First-principles data

Formula & Functional & Separation between the metal and substrate slabs [angstrom] \\
\hline
Au(111) on LaInO3(100) (orthorhombic perovskite structure) & r2SCAN+rVV10 & 2.15 \\